Computed values

PBEsol run on G-phase V6Ni16Si7 (remark: the magnetic order is undecided) finished: largest site-resolved magnetic moment = 0.59 μB, μ0M = 0.00 T, magnitude of the spin polarisation P at the Fermi energy = 0.0 %, energy advantage of parallel spin alignment over the best alternative arrangement = -4 meV per magnetic atom
r2SCAN+U+rVV10 run on Mn(OH)3 (space group Cc) finished: largest site-resolved magnetic moment = 3.40 μB, μ0M = 0.90 T, energy advantage of parallel spin alignment over the best alternative arrangement = 8 meV per magnetic atom
r²SCAN run on LiMn2CuAs2 (space group No. 93) finished: largest site-resolved magnetic moment = 4.01 μB, μ0M = 0.00 T, energy advantage of parallel spin alignment over the best alternative arrangement = -347 meV per magnetic atom
r2SCAN+U run on Ni9O10 (space group C2/m) finished: largest site-resolved magnetic moment = 1.66 μB, μ0M = 0.00 T, energy advantage of parallel spin alignment over the best alternative arrangement = -64 meV per magnetic atom
r²SCAN run on RbCuZnF6 (space group No. 74) finished: largest site-resolved magnetic moment = 1.17 μB, μ0M = 0.00 T, energy advantage of parallel spin alignment over the best alternative arrangement = -80 meV per magnetic atom
r²SCAN run on Np2Zr3Si4 (space group No. 193) finished: largest site-resolved magnetic moment = 3.35 μB, μ0M = 0.00 T, magnitude of the spin polarisation P at the Fermi energy = 0.0 %, energy advantage of parallel spin alignment over the best alternative arrangement = -29 meV per magnetic atom
PBE run on EuP2N4 (space group I-4) finished: largest site-resolved magnetic moment = 6.68 μB, μ0M = 0.90 T, energy advantage of parallel spin alignment over the best alternative arrangement = 2 meV per magnetic atom
PBE run on Li5Co2Al3 (space group No. 123) finished: largest site-resolved magnetic moment = 0.18 μB, μ0M = 0.02 T, magnitude of the spin polarisation P at the Fermi energy = 19 %, energy advantage of parallel spin alignment over the best alternative arrangement = 0.0 meV per magnetic atom